DFT results

formula  symmetry  case  functional  remark  result
α-Al2O3  -  N_i center, charge +2, spin 1/2, about C1 symmetry, nucleus: O with 1 N at 1.33 Å and 3 Al at 1.90 to 2.13 Å, 1.33 Å from the atom with the most spin  DD-PBE0 on HSE06 geometries  a lower, rearranged state exists  isotropic ¹⁷O hyperfine coupling a -11.2 MHz; axial ¹⁷O hyperfine coupling b (A∥ = a + 2b) -20.8 MHz; quadrupole coupling eQVzz/h of ¹⁷O -11.5 MHz; net spin on the atom (in its Voronoi cell) 0.097 electrons
alpha-quartz SiO2  P3221  Ga on Si's site next to N on O's site, charge 0, spin 1, about C1 symmetry, nucleus: O with 2 Si at 1.59 to 1.62 Å, 2.63 Å from the atom with the most spin  DD-PBE0 on HSE06 geometries  -  isotropic ¹⁷O hyperfine coupling a -8.42 MHz; axial ¹⁷O hyperfine coupling b (A∥ = a + 2b) -2.30 MHz; quadrupole coupling eQVzz/h of ¹⁷O -5.28 MHz; net spin on the atom (in its Voronoi cell) 0.027 electrons
monoclinic HfO2  P21/c  interstitial Hf, charge +1, spin 1/2, about C1 symmetry, nucleus: O with 4 Hf at 2.11 to 2.25 Å, 2.24 Å from the atom with the most spin  HSE06 hybrid DFT  -  isotropic ¹⁷O hyperfine coupling a -4.83 MHz; axial ¹⁷O hyperfine coupling b (A∥ = a + 2b) -2.10 MHz; quadrupole coupling eQVzz/h of ¹⁷O 2.23 MHz; field-gradient asymmetry η 0.77; net spin on the atom (in its Voronoi cell) 0.036 electrons; net p spin on the atom (in its PAW sphere) 0.005 electrons